Calculated properties

| formula | space group | functional | result |
|---|---|---|---|
| ordered TaSe1.75S0.25 | Pm | r2SCAN+D3(BJ) | mean distance from Se to its 3 nearest neighbours 2.593 Å; mean distance from S to its 3 nearest neighbours 2.462 Å |
| ordered TaPbSe0.25S1.75 | Cm | r2SCAN | mean distance from Se to its 3 nearest neighbours 2.588 Å; mean distance from S to its 3 nearest neighbours 2.477 Å |
| ordered Al2Se0.5S1.5Te | Cm | r2SCAN | mean distance from Se to its 3 nearest neighbours 2.428 Å; mean distance from S to its 3 nearest neighbours 2.302 Å |
| ordered MgGeSe0.5STe1.5 | Cm | r2SCAN | mean distance from Se to its 3 nearest neighbours 2.666 Å; mean distance from S to its 3 nearest neighbours 2.509 Å |
| ordered SnSe0.25S0.75 | P1 | r2SCAN+rVV10 | mean distance from Se to its 3 nearest neighbours 2.762 Å |
| Hf6Te7Se5 | Pm | r2SCAN+D3(BJ) | mean distance from Se to its 3 nearest neighbours 2.673 Å; mean distance from Te to its 3 nearest neighbours 2.872 Å |
| Bi4SeS2Te3 | Pm | rev-vdW-DF2 | mean distance from Se to its 3 nearest neighbours 2.982 Å; mean distance from S to its 3 nearest neighbours 2.951 Å |
| Hf2PtS2TeSe3 | Cm | r2SCAN+D3(BJ) | mean distance from Se to its 3 nearest neighbours 2.604 Å; mean distance from Te to its 3 nearest neighbours 2.888 Å |
| TaSn2S3Se3 | Cm | r2SCAN+D3(BJ) | mean distance from Se to its 3 nearest neighbours 2.672 Å |